We ran DFT-PBEsol on a (110)-oriented surface of B1 scandium mononitride (14.2 Å slab) and found that its surface formation energy is 2.95 J m⁻².
We ran DFT-PBEsol on a (112̄0)-oriented surface of In₂AsSb [#156] (4.4 Å slab) and found that its surface formation energy is 0.36 J m⁻².
When a (001)-oriented surface of Zn₂Sc [#141] (17.7 Å slab) is calculated with DFT (LDA) (remark: doubtful: it includes the strain energy of another functional's geometry), the surface formation energy is 1.20 J m⁻².
When a (112̄0)-oriented surface of InAlO₃ [#161] (7.8 Å slab) is calculated with DFT (LDA) (remark: doubtful: it includes the strain energy of another functional's geometry), the surface formation energy is 1.67 J m⁻².
We ran DFT (LDA) on a (112̄0)-oriented surface of AlNaSSe [#160] (16.2 Å slab) and found that its surface formation energy is 0.60 J m⁻².
We ran DFT-PBEsol on a (112̄0)-oriented surface of InBP₂ [#160] (3.6 Å slab) and found that its surface formation energy is 0.25 J m⁻².
When the (11-20) surface of WC-type VN [P-6m2] (8.1 Å film) is calculated with SevenNet-l3i5 (machine-learned potential), the surface formation energy is 3.04 J m⁻².
We ran DFT-PBEsol on the (110) surface of rutile GeO2 [P42/mnm] (6.3 Å film) (remark: doubtful: it includes the strain energy of another functional's geometry) and found that its surface formation energy is 0.94 J m⁻².
When the (100) surface of GeSi2C2Sn [I-4m2] (3.5 Å film) is calculated with DFT-r2SCAN, the surface formation energy is 0.90 J m⁻².
We ran DFT-PBEsol on a (110)-oriented surface of zincblende gallium(III) arsenide (10.1 Å slab) and found that its surface formation energy is 0.69 J m⁻². Measurements on it find a surface energy of 0.76 J/m² ((110) face, fracture surface energy).
When a (101)-oriented surface of iron distannide (FeSn₂) [#140] (4.1 Å slab) is calculated with PET-OMat-S (machine-learned potential) (remark: not the ground state), the surface formation energy is 0.69 J m⁻².
When a (001)-oriented surface of Ta₂HfSi₆ [#21] (13.3 Å slab) is calculated with DFT-PBEsol, the surface formation energy is 2.59 J m⁻².